Compound & System & Functional & Remark & Result \\
\hline
breaking of the Si-O bond in a cluster model of SiO$_{2}$, SiF$_{3}$-OSi(OH)$_{3}$, by H$_{3}$PO$_{4}$ with H$_{3}$O⁺ participation in the aqueous phase & 3 extra explicit H2O, [preassociated etchant] = 1 M, associative mechanism & ωB97M-V/C-PCM//B3LYP-D4 & this method missed its lab check & Gibbs energy of the reactant complex relative to the separated reactants (25 °C) 37.2 kJ/mol; Gibbs energy of the first intermediate relative to the separated reactants (adduct, 25 °C) 40.3 kJ/mol; Gibbs energy of the second transition state relative to the separated reactants (Si-O forms, 25 °C) 61.7 kJ/mol; Gibbs energy of the second intermediate relative to the separated reactants (adduct, 25 °C) 58.5 kJ/mol; Gibbs energy of the third intermediate relative to the separated reactants (adduct, 25 °C) 68.4 kJ/mol; Gibbs energy of the fourth transition state relative to the separated reactants (Si-O breaks, 25 °C) 68.5 kJ/mol \\
aqueous oxidation of the Si-H bond of Si(OH)-H on an edge of a ten-atom cage cut from silicon and capped with H, as on a (100) face (a cluster model of silicon) by H2O2 with F⁻ & 3 extra explicit H2O, preassociated etchant at 1 mol/L, multistep oxidation & r²SCAN-D4/SMD//B3LYP-D4 & this method missed its lab check & Gibbs energy of the reactant complex relative to the separated reactants (25 °C) 6.5 kJ/mol; Gibbs energy of the first transition state relative to the separated reactants (Si-O forms and H transfer, 25 °C) 42.8 kJ/mol; Gibbs energy of the intermediate relative to the separated reactants (adduct, 25 °C) 46.1 kJ/mol; Gibbs energy of the second transition state relative to the separated reactants (H-O forms, Si-H breaks, O-O breaks and H transfer, 25 °C) 45.4 kJ/mol; Gibbs energy of the product complex relative to the separated reactants (25 °C) -436.2 kJ/mol \\
breaking of the Si-Si bond in SiH$_{2}$(NH$_{2}$)-SiH$_{3}$ by HF in water (silicon-rich nitride modelled as a cluster) & 3 additional explicit water molecules, 1 M etchant, associative mechanism & ωB97M-V/C-PCM//B3LYP-D4 & this method missed its lab check & Gibbs energy of the reactant complex relative to the separated reactants (25 °C) 19.7 kJ/mol; Gibbs energy of the first transition state relative to the separated reactants (Si-F forms, 25 °C) 20.9 kJ/mol; Gibbs energy of the first intermediate relative to the separated reactants (adduct, 25 °C) -41.7 kJ/mol; Gibbs energy of the second intermediate relative to the separated reactants (adduct, 25 °C) 8.5 kJ/mol; Gibbs energy of the third transition state relative to the separated reactants (Si-Si breaks, 25 °C) 46.2 kJ/mol; Gibbs energy of the third intermediate relative to the separated reactants (with the bond broken and a new group on the center, 25 °C) 29.7 kJ/mol \\
the aqueous cleavage of the Si-O bond of Si(C6H5)(OH)2-OSiH3 (a cluster model of a low-k film or a silane's monolayer) by HF2⁻ & 3 further explicit waters, etchant at 1 mol/L, associative path & LC-ωPBE-D3(BJ)/SMD//B3LYP-D4 & this method missed its lab check & Gibbs energy of the reactant complex relative to the separated reactants (25 °C) 12.4 kJ/mol; Gibbs energy of the first transition state relative to the separated reactants (Si-F forms, 25 °C) 49.3 kJ/mol; Gibbs energy of the first intermediate relative to the separated reactants (adduct, 25 °C) 39.4 kJ/mol; Gibbs energy of the second intermediate relative to the separated reactants (adduct, 25 °C) 41.7 kJ/mol; Gibbs energy of the third transition state relative to the separated reactants (Si-O breaks, 25 °C) 49.3 kJ/mol; Gibbs energy of the product complex relative to the separated reactants (25 °C) 9.6 kJ/mol \\
NH$_{4}$⁺-assisted cleavage by F⁻ of the Ge–Si bond in a Ge(SiH$_{3}$)$_{2}$(OH)-SiH$_{3}$ cluster representing SiGe in water & extra explicit H2O: 3, etchant: 1 mol/L, preassociated, pathway: direct, no adduct & PBE0-D3(BJ)/SMD//B3LYP-D4 & this method missed its lab check & Gibbs energy of the reactant complex relative to the separated reactants (25 °C) 20.7 kJ/mol; Gibbs energy of the intermediate relative to the separated reactants (with the bond broken and a new group on the center, 25 °C) 134.7 kJ/mol; Gibbs energy of the second transition state relative to the separated reactants (H transfer, 25 °C) 133.9 kJ/mol; Gibbs energy of the product complex relative to the separated reactants (25 °C) 45.1 kJ/mol \\
the aqueous cleavage of the Si-N bond of SiF3-NHSi(NH2)3 (a cluster model of silicon nitride) by water (helped by H3PO4) & 3 further explicit waters, etchant at 1 mol/L, associative path & LC-ωPBE-D3(BJ)/SMD//B3LYP-D4 & this method missed its lab check & Gibbs energy of the reactant complex relative to the separated reactants (25 °C) -8.7 kJ/mol; Gibbs energy of the first transition state relative to the separated reactants (Si-O forms, 25 °C) 6.0 kJ/mol; Gibbs energy of the first intermediate relative to the separated reactants (adduct, 25 °C) -11.8 kJ/mol; Gibbs energy of the second transition state relative to the separated reactants (H transfer, 25 °C) -8.5 kJ/mol; Gibbs energy of the second intermediate relative to the separated reactants (adduct, 25 °C) -54.4 kJ/mol; Gibbs energy of the third transition state relative to the separated reactants (H transfer, 25 °C) -32.8 kJ/mol \\
aqueous-phase HF$_{2}$⁻ attack cleaving the Mo–N linkage of the MoO$_{2}$(OH)-NHMoO$_{2}$OH cluster representing an oxidized molybdenum nitride surface & 3 additional explicit waters, etchant concentration 1 mol/L, via initial coordination of the entering group to the metal & ωB97M-V/C-PCM//B3LYP-D4 & this method missed its lab check; includes the metal's uptake of water; the metal may hold too few waters; forms with a further bridge, which can be much lower, were left out & Gibbs energy of the reactant complex relative to the separated reactants (25 °C) -53.5 kJ/mol; Gibbs energy of the first transition state relative to the separated reactants (Mo-F forms, 25 °C) -28.4 kJ/mol; Gibbs energy of the intermediate relative to the separated reactants (with the bond whole and a new group other than water on the metal, 25 °C) -59.0 kJ/mol; Gibbs energy of the second transition state relative to the separated reactants (Mo-N breaks, 25 °C) -49.5 kJ/mol; Gibbs energy of the product complex relative to the separated reactants (25 °C) -138.6 kJ/mol \\
silicon–carbon bond scission by the NH$_{2}$O⁻ ion in water for SiC or SiCO modeled as the cluster Si(OH)F$_{2}$-CH$_{2}$SiH$_{3}$ & 3 additional explicit water molecules, 1 M etchant, associative mechanism & ωB97M-V/SMD//B3LYP-D4 & this method missed its lab check & Gibbs energy of the reactant complex relative to the separated reactants (25 °C) -38.9 kJ/mol; Gibbs energy of the first transition state relative to the separated reactants (2 Si-O bonds form and H transfer, 25 °C) 61.1 kJ/mol; Gibbs energy of the intermediate relative to the separated reactants (adduct, 25 °C) 6.0 kJ/mol; Gibbs energy of the second transition state relative to the separated reactants (Si-C breaks and H transfer, 25 °C) 72.4 kJ/mol; Gibbs energy of the product complex relative to the separated reactants (25 °C) -124.1 kJ/mol \\